Simulation summary

Calculations on Ag-for-Ta substitution in amorphous TaC (sample mean, one value per site) with r²SCAN (remark: not checked against measurements; a learned potential made the glass) yield a substitution energy (against bulk Ag and bulk Ta) of 3.37 eV. With PBEsol, we obtain for the Rh vacancy on Rh/Si-terminated MnP-type RhSi(101) (top atoms shifted to the lowest form found in the cut's own cell) (remark: not checked against measurements) an effective formation energy (against the bulk, stoichiometric crystal at 300 °C) of 1.25 eV. Calculations on rutile-phase TiO2 with 1 substitutional Hf on the Ti sublattice per 8-formula-unit supercell ((101) film coherently strained to SnO2, space group P1, axes of the ideal rutile cell) with LDA (remark: the same calculation in r2SCAN+rVV10 missed its lab check; for one orientation of the dopants; the cell is polar, so this may be a frozen ferroelectric's response; r2SCAN+rVV10 missed a lab check of how strain shifts anatase's soft mode; undoped rutile TiO2 comes out much too soft) yield a soft-mode frequency along a of 57 cm-1, a soft-mode frequency along b of 60 cm-1, a soft-mode frequency along c of 57 cm-1, a soft-mode share of the ionic permittivity along a of 0.26, a soft-mode share of the ionic permittivity along b of 0.13 and a soft-mode share of the ionic permittivity along c of 0.11. Calculations on *CHCHCHCHCHCHCCH + *O → *CHCHCHCHCHCHCC + *OH on Cu(111) with harmonic transition-state theory on rev-vdW-DF2 (remark: this method missed its lab check on barriers; close to its periodic image, so may depend on the cell's size) yield a log10 of the forward rate constant in s⁻¹ (200 °C, per site at unit coverages) of 7.0, a log10 of the forward rate constant in s⁻¹ (300 °C, per site at unit coverages) of 8.1, a log10 of the forward rate constant in s⁻¹ (400 °C, per site at unit coverages) of 9.0 and a log10 of the backward rate constant in s⁻¹ (300 °C, per site at unit coverages) of 5.3. Calculations on the point defect Gd(Si) in zircon (ZrSiO4) with HSE06 (remark: the carriers may be the host's own; a charge may not be stable; the host's gap may be too narrow; not checked against measurements; 4f levels left out) yield a transition level above valence band (+3/+2) of 0.33 eV and a transition level below conduction band (+3/+2) of 6.11 eV. Calculations on a surface Zn atom (bonded to 3 O and F, and to O of the adsorbate; 2.5 Å below the adsorbate-free surface's top heavy atom) beside reacted HCOOH (split into CHO2 (on Zn) and H (on O)) on fluorinated wurtzite ZnO(10-10), with 11.9 F per nm² (coverage 0.75 × 10¹⁴ cm⁻²) with HSE06 ΔSCF on r2SCAN+rVV10 geometries (remark: its lab check passed, but had no case like this; the surface is metastable, as it has a lower form; other products may be lower) yield a core-level Zn 2p3/2 binding-energy shift (relative to the substrate's own line) of 0.50 eV. With r2SCAN+rVV10, we obtain for the reaction O-H* + O-SiPh(OMe)2* → (O)2SiPh(OMe)* + MeOH (later ligand exchange; following O-H* + SiPh(OMe)3 → O-SiPh(OMe)2* + MeOH; the grafted Si is bonded to one O of the surface) on amorphous SiO2 with 4.1 OH groups per square nanometer (surface cell area 1.45 nm²) (remark: may be largely strain; one patch of a glass that a learned potential made) a zero-point correction to the reaction energy (to the separated products) of -0.07 eV. Calculations on the reaction SiH2* → SiH* + H* (decomposition of an adsorbed fragment; the group's H moves to a surface Ge atom that is bonded to its site) bridging neighbouring atoms of two dimers in one row (Ge and Sn) on otherwise bare Ge(001)-(2×1) (surface cell area 2.56 nm²) with r2SCAN+rVV10 (remark: other bonds change too; the initial surface has a lower form; the surface rearranged as it relaxed) yield a zero-point correction to the reaction energy of -0.03 eV. Calculations on bis(ethylcyclopentadienyl)ruthenium adsorbed on a full inhibitor layer of ethanethiol (bound by EtSH → C2H5S* + ½ H2; 6.3 per nm²) on bare (0001) face of ruthenium (1.57 nm² surface unit cell) with r2SCAN+rVV10 (remark: not checked against measurements) yield a molecular adsorption energy (negative if bound) of -0.71 eV. With r²SCAN, we obtain for Sn on Hf's site next to interstitial N in monoclinic HfO2 [P21/c] (charge +3) (remark: such values missed their lab check, which had only other elements) an initial-state Hf 4f binding-energy shift from the perfect crystal (one atom 3.3 Å from the defect's centre) of 0.76 eV, an initial-state Hf 4f binding-energy shift from the perfect crystal (one atom 3.5 Å from the defect's centre) of 0.83 eV, an initial-state Hf 4f binding-energy shift from the perfect crystal (one atom 3.6 Å from the defect's centre, the lower in value of 2 sorts there) of 0.49 eV, an initial-state Hf 4f binding-energy shift from the perfect crystal (one atom 3.6 Å from the defect's centre, the higher in value of 2 sorts there) of 0.69 eV and an initial-state Hf 4f binding-energy shift from the perfect crystal (one atom 3.7 Å from the defect's centre) of 0.50 eV. Calculations on the reaction Ge2H6(g) + H* → GeH3* + GeH4(g) (exchange with a surface group; the molecule's Ge atom gives one of its own H atoms to the leaving group, and takes the surface's) at a surface Si atom on H/Si(110) (surface cell area 1.25 nm²) with rev-vdW-DF2//r2SCAN+rVV10 (remark: not checked against measurements) yield an adsorption energy before reaction (negative if bound) of -0.24 eV, a reaction energy (from the separated reactants to the separated products) of -0.07 eV, a reaction energy (from the separated reactants to the adsorbed products, before desorption) of -0.24 eV and a desorption energy of the gaseous product of 0.17 eV. Calculations on the reaction O-H* + HfCp2Me2 → O-Hf(C5H5)2Me* + CH4 (HfCp2Me2 = bis(cyclopentadienyl)dimethylhafnium) on amorphous Al2O3 surface bearing 7.2 OH groups per nm² (1.11 nm² supercell, gas pressure 10 Pa) with transition-state theory on optB88-vdW//r2SCAN+rVV10 (remark: r2SCAN+rVV10 missed its lab check on sticking probabilities; one patch of a glass that a learned potential made; the slab has a lower form) yield a log10 of the reverse rate constant in s⁻¹ (250 °C) of -8.5 and a log10 of the reaction probability per collision (250 °C) of 0.0. Calculations on ZrO2 + 6.25 at.% Ce (cation basis), orthorhombic Pbca, antipolar (in-plane lattice fixed to the polar phase's (111) plane at -2% biaxial strain, most stable orientation of this phase, one Zr30Ce2O64 special quasirandom structure) with HSE06 on r2SCAN+rVV10 geometries (remark: not checked against measurements) yield a highest filled level relative to the polar Pca21 film's (aligned at the anions) of -0.13 eV and a lowest empty level relative to the polar Pca21 film's (aligned at the anions) of 0.05 eV. Calculations on the first transition state in the aqueous cleavage of the Si-O bond of SiF2-O in the ring SiF2O(SiH2O)3 (a cluster model of SiO2) by water (helped by H3PO4) (3 further explicit waters, etchant at 1 mol/L, associative path; at this point: Si-O forms) with ωB97M-V/SMD//B3LYP-D4 yield a Si-O Wiberg bond order (bond to the leaving group) of 0.73, an intrinsic atomic orbital charge on the central Si of 2.01 e, an intrinsic atomic orbital charge on the leaving O of -1.01 e and a Si-O Wiberg bond order (forming bond) of 0.23. Calculations on a-Al2O3/a-InGaZn4O7 interface with a nearby oxygen vacancy (1.9 Å into the amorphous Al2O3 from interface 1, total charge +2, reaction: H in the O vacancy + H on a nearby anion → the vacancy + H2) with HISS (remark: one path at one site in one model; not checked against measurements) yield a reverse barrier of 0.64 eV. Calculations on Hf0.25Zr0.75O2 + 6.25 at.% Ce (cation basis), orthorhombic Pbca, antipolar (zero stress, one Zr23Hf7Ce2O64 special quasirandom structure (SQS)) with r2SCAN+rVV10 (remark: not checked against measurements) yield an energy relative to the polar Pca21 phase of -11.5 meV per formula unit. With r2SCAN+rVV10//rev-vdW-DF2, we obtain for the reaction Rh(CH2CHCH2)* + H* → Rh* + CH3CHCH2* on Rh(111) (remark: this method puts whole depositions too far uphill; the slab's lower magnetic state isn't used) a reaction energy (each species adsorbed separately) of 0.57 eV. Calculations on gaseous PtO(OH)2 (name: dihydroxooxoplatinum) with r2SCAN-D4//ωB97X-D3(BJ) yield an electronic energy of the triplet relative to the singlet of 0.31 eV. Calculations on the isolated neutral Na–Sr diatomic system (lowest potential curve found, separated-atom asymptote set to zero) with scalar-relativistic PBE0 (remark: not checked against measurements) yield an interaction energy (0.5 Å apart) of 880.4 eV, an interaction energy (0.6 Å apart) of 510.4 eV, an interaction energy (0.7 Å apart) of 299.5 eV, an interaction energy (0.8 Å apart) of 185.3 eV, an interaction energy (0.9 Å apart) of 121.3 eV and an interaction energy (1 Å apart) of 83.36 eV. With ωB97M-V//ωB97X-D3(BJ), we obtain for gaseous Os(OH)4 (name: tetrahydroxoosmium) (remark: a ground state's spin is unsure) a Os 5d share of the orbital emptied by vertical ionization of 56 %, a O 2p share of the orbital emptied by vertical ionization of 43 % and a root-mean-square radius of the orbital emptied by vertical ionization of 1.6 Å. Calculations on Na on Ga's site in wurtzite GaN [P63mc] (charge -2, no free-carrier scattering, 1e20 defects/cm³, 300 K, relaxation-time approximation) with r2SCAN + T-matrix and Boltzmann transport (remark: this method missed its lab check on dopants that give free carriers; the defect's scattering is probably a little low) yield a phonon frequency (below which 50% of the heat is carried) of 2.4 THz and a phonon mean free path (below which 50% of the heat is carried) of 520 nm. Calculations on a slab model of the tetragonal HfO2 (101) surface (P42/nmc, free-standing, 6 cation layers) (indexed on a 3.6 × 3.6 × 5.2 Å cell, bare, doped with 1 Al for Hf and 1 F for O per 45 Å² cell, dopants in the outermost cation layer) with r2SCAN+rVV10 (remark: not checked against measurements; the doped film is only metastable) yield a shortest distance from Al to F of 3.28 Å and a mean change in the bond vectors far from the dopants of 0.01 Å. With transition-state theory on r2SCAN+rVV10, we obtain for the reaction N-H* + MoCl5 → N-MoCl4* + HCl at a full inhibitor layer of pinacolborane (bound by HBpin + H* → BC6H12O2* + H2; 1.7 per nm²), less one molecule per cell, on amorphous Si3N4 with 4.3 NH2 and 4.3 NH per nm² (1.16 nm² cell, gas at 10 Pa) (remark: not checked against measurements; its edge-sharing tetrahedra may be unusually reactive; one patch of a glass that a learned potential made; the slab has a lower form; with estimated vibrations) a log10 of the net rate per site in s⁻¹, ignoring competing reactions (250 °C) of 4.1, a log10 of the net rate per site in s⁻¹, ignoring competing reactions (400 °C) of 4.0 and a log10 of the net rate per site in s⁻¹, ignoring competing reactions (550 °C) of 3.2. With r2SCAN on r2SCAN+rVV10 geometries, we obtain for a free-standing (001) slab of polar orthorhombic (Pca21) ZrO2 with 6 cation layers (polar axis along c, 3 H2O adsorbed on each surface and 1 H⁺ transferred from the positive to the negative surface per 27 Å² cell) (remark: not checked against measurements; rough, as the bare film leaves this phase) an energy change from the bare film (per cell, taking up H2O, negative if favorable) of -7.136 eV. With r²SCAN, we obtain for a Ga atom (bonded to 4 O; 3.97 Å from the defect) at interstitial H (charge -1; as H on metal; nearest metals Zn at 1.8 Å, In at 1.9 Å, Zn at 3.0 Å, Zn at 3.1 Å and In at 3.2 Å) in non-crystalline In–Ga–Zn oxide with [In]:[Ga]:[Zn] = 4:2:3 (remark: not checked against measurements; a learned potential made the glass; usually not the lowest form at this charge; without the cell's charged background, about 0.2 eV higher per unit of positive charge; with the core hole its sign may differ) an initial-state Ga 1s binding-energy shift (relative to its element's mean in the defect-free film) of -0.25 eV and an initial-state Ga 1s binding-energy shift (relative to the same atom without the defect) of 0.02 eV. With CCSD(T)//PBE0-D3(BJ), we obtain for the gas-phase reaction CH3N(CH3)CHCH2 → CH3N(CH2)CHCH2 + H (remark: not checked against measurements) a reaction enthalpy at 298 K of 379.8 kJ/mol. With LAK, we obtain for aluminum on nitrogen's site in a stack of monoclinic HfO2(001) sandwiched between TiN(111) electrodes (outermost electrode layer at interface 1, site coordinated by 6 Ti, 6.3×10¹³ cm⁻²) (remark: one site in one model; the defect moves or rebonds away from this site) a Bader charge of the Al atom of 0.48 e. Calculations on an In atom (bonded to 5 O; 3.95 Å from the defect) at an O vacancy holding one H (charge -1; as H on metal; the missing O was bonded to 2 In and 1 Ga; nearest metals In at 1.8 Å, Ga at 2.1 Å, In at 2.4 Å, In at 3.5 Å and Ga at 3.5 Å) in non-crystalline InGaZnO4 formed by cooling at 270 kelvin per picosecond with r²SCAN (remark: not checked against measurements; a learned potential made the glass; it may ionize in a larger cell; metals trap two of the electrons, and in HSE06 such forms are almost never as stable as charge +1; without the cell's charged background, about 0.2 eV higher per unit of positive charge; with the core hole its sign may differ) yield an initial-state In 1s binding-energy shift (relative to its element's mean in the defect-free film) of -0.02 eV and an initial-state In 1s binding-energy shift (relative to the same atom without the defect) of 0.07 eV. With transition-state theory with Eckart tunneling on PW6B95-D3(BJ)//ωB97X-D3(BJ), we obtain for the vapor-phase oxidative addition reaction between Ir(acac)(CO) and CH4 yielding IrH(acac)(CH3)(CO) (acac: acetylacetonate) (remark: the same calculation in ωB97M-V missed its lab check on rates; in ωB97M-V at 300 °C it's limited by collisions, so only an upper bound; overstated, as the saddle lies below the reactants; may be far slower at low pressure) a log10 of the rate constant in cm³ molecule⁻¹ s⁻¹ (100 °C, high-pressure limit) of -9.2, a log10 of the rate constant in cm³ molecule⁻¹ s⁻¹ (200 °C, high-pressure limit) of -9.2, a log10 of the rate constant in cm³ molecule⁻¹ s⁻¹ (300 °C, high-pressure limit) of -9.2 and a log10 of the rate constant in cm³ molecule⁻¹ s⁻¹ (400 °C, high-pressure limit) of -9.1. Calculations on the point defect Si(Ga) in monoclinic gallium sesquioxide (at the 4i position with 4 O nearest neighbours, average bond length 1.85 Å, under the growth conditions giving the lowest formation energy, Δμ(Si) = -2.33 eV, Δμ(Ga) = -0.17 eV vs. the elemental references) with r2SCAN with HSE06 band edges + a hydrogenic model with r2SCAN's band mass (remark: not checked against measurements) yield a formation energy with Fermi level at valence band top (charge 0) of 0.95 eV. Calculations on Pt substituting for N in free-standing single-layer h-BN with r2SCAN+rVV10 + spin-orbit coupling (remark: the conduction band edge is a weakly bound state; such values missed their lab check) yield a transition level below conduction band (+1/0) of 3.81 eV and a transition level below conduction band (0/-1) of 0.67 eV. With B2GP-PLYP-D3(BJ)//ωB97X-D3(BJ), we obtain for dissociative electron ionisation of an isolated MoCl2I molecule giving neutral MoCl2, I⁺ and 2 outgoing electrons (remark: not checked against measurements; includes a large, rough spin-orbit shift) a thermochemical threshold energy at 0 K of 13.04 eV.